Computed values

Task: estimate the PBEsol result for monoclinic Mn3TlAuO8 (Cm).
Answer: ⟨d_NN⟩ (Tl site, 6-fold coordination) 2.337 Å